First-principles data

DFT-r2SCAN gives TiNbB4 [P6/mmm, hexagonal] a L* of 76, a CIE 1976 a* coordinate of 6, a b* of 2 and a CIE 1976 a,b chroma of 6. DFT-r2SCAN gives TaNb3In [C2/m, monoclinic] a L* of 80, a CIE 1976 a* coordinate of 0.00, a b* of 4 and a CIE 1976 a,b chroma of 4. DFT-r2SCAN gives Ca6Al7 [R-3m, rhombohedral] a L* of 81, a CIE 1976 a* coordinate of 1, a b* of 3 and a CIE 1976 a,b chroma of 4. r²SCAN+rVV10 gives Y8GeSi3Te4 [R-3m, rhombohedral] a L* of 66, a CIE 1976 a* coordinate of 2, a b* of 3 and a CIE 1976 a,b chroma of 4. DFT-r2SCAN predicts that Au8Ga2Si [C2/m, monoclinic] has a L* of 88, a CIE 1976 a* coordinate of 0.00, a b* of 2 and a CIE 1976 a,b chroma of 2. DFT-r2SCAN predicts that YIr5Si2 [Immm, orthorhombic] has a L* of 78, a CIE 1976 a* coordinate of 0.00, a b* of 3 and a CIE 1976 a,b chroma of 3. DFT-r2SCAN gives Ti4Nb4Zn [I4/mmm, tetragonal] a L* of 83, a CIE 1976 a* coordinate of -1, a b* of 7 and a CIE 1976 a,b chroma of 8. r²SCAN+rVV10 predicts that BiHgN [C2/m, monoclinic] has a L* of 70, a CIE 1976 a* coordinate of 4, a b* of -1 and a CIE 1976 a,b chroma of 4.